Computed values

According to DFT (r2SCAN), a Zn atom (bonded to 3 O; to 4 O without the defect; 2.50 Å from the defect) at an O vacancy (charge 0; the missing O was bonded to 2 In, 1 Ga and 1 Zn; nearest metals Ga at 1.4 Å, In at 2.0 Å, Zn at 2.5 Å, In at 2.7 Å and Zn at 3.2 Å) in amorphous InGaZnO₄ (a-InGaZnO₄) (remark: not checked against measurements; a learned potential made the glass; with the core hole its sign may differ) has an initial-state Zn 1s binding energy relative to the average for zinc in the defect-free film of 0.60 eV and an initial-state Zn 1s core-level binding energy shift relative to the same atom in the defect-free structure of 0.81 eV.